Calculations on an interstitial C defect in the near-interface region of a SiO<sub>2</sub>/4H-SiC(11-20) stack (0.8 Å into the amorphous SiO2 from interface 1, bonded to 1 C + 1 O at charge +2, bonded to 1 C + 1 O + 1 Si at charge 0) with HSE06 (remark: one site in one model; this method missed its lab check) yield an A<sub>iso</sub>(C-13) at the site of maximum spin density, q = +1 of 244.8 MHz. With HSE06, we obtain for a threefold-coordinated C atom with one dangling bond and three Si neighbours, near the interface between Al<sub>2</sub>O<sub>3</sub> and 4H-SiC(0001) (1.1 Å deep in 4H-SiC, interface 2, C-face (000-1) 4H-SiC/Al<sub>2</sub>O<sub>3</sub>) (remark: one site in one model; this method missed its lab check) an A<sub>iso</sub>(C-13) at the site of maximum spin density, q = 0 of 90.0 MHz. With HSE06, we obtain for substitutional carbon (C_O) with additional fluorine near the a-Al<sub>2</sub>O<sub>3</sub>/a-InGaZnO<sub>4</sub> heterointerface (a-InGaZnO<sub>4</sub> side of interface 1, d = 2.8 Å) (remark: one site in one model; this method missed its lab check) an A<sub>iso</sub>(C-13) at the site of maximum spin density, q = +4 of 199.5 MHz.